{"compound": "cubic copper(I) hexafluoroarsenate", "space_group": "Fm-3m, No. 225", "method": "HSE", "computed minimum direct band gap [eV]": 1.02, "computed fundamental gap including spin–orbit effects [eV]": 1.00, "computed minimum direct band gap with spin-orbit coupling [eV]": 1.00}
{"compound": "Ba3Rh(CN)3", "space_group": "P63/m", "method": "r²SCAN", "computed minimum direct band gap [eV]": 1.15}
{"compound": "triclinic MgTi8O16", "space_group": "P1, No. 1", "method": "HSE", "computed minimum direct band gap [eV]": 1.17}
{"compound": "orthorhombic K2AgNbS4", "space_group": "Fddd, No. 70", "method": "HSE", "computed minimum direct band gap [eV]": 2.69, "computed fundamental gap including spin–orbit effects [eV]": 2.51}
{"compound": "SrSeO3", "space_group": "P21/c", "method": "HSE", "computed minimum direct band gap [eV]": 5.90, "computed fundamental gap including spin–orbit effects [eV]": 5.88}
{"compound": "triclinic Ti3TaO8", "space_group": "P1, No. 1", "method": "HSE", "computed minimum direct band gap [eV]": 1.50, "computed fundamental gap including spin–orbit effects [eV]": 1.48}
{"compound": "monoclinic K3ErBi2S6", "space_group": "C2/m, No. 12", "method": "HSE", "remark": "4f levels left out", "computed minimum direct band gap [eV]": 2.82}
{"compound": "tetragonal Rb4Ca3Br10", "space_group": "I4/mmm, No. 139", "method": "r²SCAN+rVV10", "computed minimum direct band gap [eV]": 4.99}
{"compound": "monoclinic alumina", "space_group": "C2/m, No. 12", "method": "HSE", "computed minimum direct band gap [eV]": 6.58, "computed fundamental gap including spin–orbit effects [eV]": 6.58, "measured": "band gap 7.4 eV (θ); Al2O3 (corundum, R-3c): band gap 9.1 eV (300 K, normal-incidence specular reflectance)"}
{"compound": "orthorhombic Na2BO2(OH)", "space_group": "Pnma, No. 62", "method": "HSE", "computed minimum direct band gap [eV]": 5.73, "computed fundamental gap including spin–orbit effects [eV]": 5.73}
{"compound": "orthorhombic FrGd2CuS4", "space_group": "Cmcm, No. 63", "method": "r²SCAN+rVV10", "computed minimum direct band gap [eV]": 1.17, "computed fundamental gap including spin–orbit effects [eV]": 1.14}
{"compound": "monoclinic BaPuV2O8", "space_group": "C2/m, No. 12", "method": "HSE", "computed minimum direct band gap [eV]": 3.33}
{"compound": "rhombohedral RbIn(SeO4)2", "space_group": "R-3, No. 148", "method": "r²SCAN", "computed minimum direct band gap [eV]": 3.89}
{"compound": "rhombohedral Na3Y3NpTe8", "space_group": "R-3m, No. 166", "method": "r²SCAN+rVV10", "computed minimum direct band gap [eV]": 1.10, "computed fundamental gap including spin–orbit effects [eV]": 0.54}
{"compound": "orthorhombic NaAgSnBr4", "space_group": "Imma, No. 74", "method": "HSE", "computed minimum direct band gap [eV]": 3.24, "computed fundamental gap including spin–orbit effects [eV]": 3.03, "computed minimum direct band gap with spin-orbit coupling [eV]": 3.18}
{"compound": "rhombohedral CsUCl6", "space_group": "R-3m, No. 166", "method": "HSE", "computed minimum direct band gap [eV]": 3.70}
{"compound": "monoclinic Pb2Cu(PO4)2", "space_group": "C2/m, No. 12", "method": "r²SCAN+U", "computed minimum direct band gap [eV]": 2.55, "computed fundamental gap including spin–orbit effects [eV]": 2.49}
{"compound": "triclinic Sr3FeNb2O9", "space_group": "P-1, No. 2", "method": "HSE", "computed minimum direct band gap [eV]": 1.76}
{"compound": "orthorhombic CoTa2S5", "space_group": "Cmcm, No. 63", "method": "HSE", "computed minimum direct band gap [eV]": 0.78}
{"compound": "hexagonal AgCd3Hf3F20", "space_group": "P63/m, No. 176", "method": "HSE", "computed minimum direct band gap [eV]": 2.85}
{"compound": "AgVO3", "space_group": "Cmcm", "method": "HSE", "computed minimum direct band gap [eV]": 2.41, "computed fundamental gap including spin–orbit effects [eV]": 2.39}
{"compound": "orthorhombic NaBa3Sm3Si6O20", "space_group": "Ama2, No. 40", "method": "HSE", "remark": "4f levels left out", "computed minimum direct band gap [eV]": 6.46}
{"compound": "orthorhombic Bi3ScO7", "space_group": "C2221, No. 20", "method": "GW (G0W0 from HSE06)", "computed minimum direct band gap [eV]": 0.45, "renormalisation factor Z at the valence-band maximum": 0.66, "spectral weight of the quasiparticle peak at the CBM": 0.67}
{"compound": "orthorhombic Na2ScSbS4", "space_group": "Imma, No. 74", "method": "HSE", "computed minimum direct band gap [eV]": 2.30, "computed fundamental gap including spin–orbit effects [eV]": 1.88, "computed minimum direct band gap with spin-orbit coupling [eV]": 2.29}